DFT results

* Ho2Ge2O7 pyrogermanate: HSE06 (remark: 4f levels left out) theoretical E_gap 5.77 eV
* YMoO3 (space group Pnma): r²SCAN+U+rVV10 net magnetic moment μ 0.00 Bohr magnetons per atom
* HfSn2O6 (space group Pnnm): r2SCAN net magnetic moment μ 0.00 Bohr magnetons per atom
* Mg2Pd5Tl (space group Pbam): r2SCAN average volume per atom 16.1 Å3/atom
* SrSm2FeS5 (space group I4/mcm): r2SCAN average volume per atom 22.1 Å3/atom
* Gd3AlO6 (space group Cmc2_1), (110) facet: r²SCAN+rVV10 surface energy per unit area 1.27 J/m2
* Ca2AgSn2 (space group C2/m), (20-1) facet: r2SCAN surface energy per unit area 0.60 J/m2
* gudmundite (FeSbS): r²SCANh net magnetic moment μ 0.00 Bohr magnetons per atom
* YCo3Ni2 (space group P6/mmm), (11-20) facet: r2SCAN surface energy per unit area 2.02 J/m2
* Cs12Hg11GeSb12Se36 (space group Cm), (010) facet: r2SCAN surface energy per unit area 0.20 J/m2
* MgBeSn2P4 (space group I-4): r²SCAN, harmonic min. optical phonon freq. at Γ (DFT-r2SCAN, neg. if imag.) 96 cm-1, r2SCAN maximum zone-center phonon frequency without the nonanalytic correction 521 cm-1, minimum r2SCAN phonon frequency at cell-doubling zone-boundary points (negative if imaginary) 66 cm-1, r2SCAN imaginary soft-mode frequency (most negative value, 0 if none) 0 cm-1, maximum phonon energy ħω_max (r²SCAN) 533 cm-1, phonon DOS centroid (r2SCAN) 265 cm-1
* Y2PtGa (space group P2_1/m): r2SCAN elastic shear modulus 27 GPa, Young's modulus E 72 GPa
* SbAsSe3 (space group Pnma): r²SCAN+rVV10 bulk modulus K 25 GPa
* RbAgHfTe3 (space group P2_1/m), (10-2) facet: r²SCAN+rVV10 surface energy per unit area 0.40 J/m2
* MgCoP4O12 (space group C2/c): r²SCAN+U bulk modulus K 69 GPa
* Fe3CoAl4 (space group P4/mmm), (104) facet: BEEF-vdW, on RPBE's structures H adsorption energy (BEEF-vdW) -0.57 eV, N adsorption energy (BEEF-vdW) -0.93 eV, hydrogen adsorption energy minus nitrogen adsorption energy with the BEEF-vdW functional 0.37 eV